Computed values

According to PBE+D4, the (11-20) surface of In2CTe in R3m (4.0 Å film) has an electron affinity χ of 3.96 eV.

According to r2SCAN, the (11-20) facet of wurtzite gallium(III) antimonide in P6_3mc (8.6 Å film) has an electron affinity χ of 3.85 eV. In experiments on GaSb (zinc blende, F-43m), the electron affinity is 4.06 eV.

At the HSE06@PBE level, the (0 1 0) facet of RbK5Cl6 in C2/m (13.4 Å film) shows an electron affinity χ of 1.22 eV.

At the PBEsol level, the (11-20) surface of InGaSb2 in P3m1 (6.7 Å film) shows an electron affinity χ of 4.46 eV.

According to LDA, the (100) surface of Ca4Bi2O in I4/mmm (4.7 Å film) has an electron affinity χ of 2.09 eV.

According to rev-vdW-DF2, an atomically thin sheet of ordered WS0.5Se1.5 in P2/m (2 layers) has an electron affinity χ of 4.08 eV.

At the HSE06@PBE level, an atomically thin sheet of ZnSnI6 shows an electron affinity χ of 5.03 eV.

According to revPBE, titanium on the antimony site (TiSb) (6-fold site) in a sheet of ordered BiSbS1.5Te1.5 (1 in 4) (remark: doubtful) has an electron affinity χ of 4.75 eV.

At the PBEsol+D3(BJ) level, the (11-20) facet of CuGaOS in P3m1 (3.5 Å film) shows an electron affinity χ of 3.70 eV.

According to r2SCAN, the (0001) surface of Lu2O3 in P-3m1 (5.6 Å film) has an electron affinity χ of 2.56 eV. Measurements on Lu2O3 (Ia-3) find an electron affinity of 2 eV.

According to r2SCAN+D3(BJ), the (11-20) surface of wurtzite AlAs in P63mc (10.0 Å film) has an electron affinity χ of 3.84 eV. As measured, AlAs (F-43m) has an electron affinity of 3.5 eV (approximate value).

At the PBE0@PBE level, the (0 1 0) facet of HfSnO4 in P2_1/m (5.2 Å film) shows an electron affinity χ of 3.92 eV.

According to LDA, the (001) surface of monoclinic ZrO2 in P21/c (8.0 Å film) has an electron affinity χ of 3.68 eV. Experimentally, ZrO2 (phase not stated) has an electron affinity of 2.4 eV.

According to PBE0@PBE, the (10-10) surface of PbCa2F6 in P-3m1 (13.7 Å film) has an electron affinity χ of 1.20 eV.

According to HSE06, the (110) surface of Ga2SbBi in I-42d (4.5 Å film) has an electron affinity χ of 3.62 eV.

At the PBEsol level, the (11-20) surface of Sc2O3 in R3m (5.1 Å film) shows an electron affinity χ of 2.18 eV.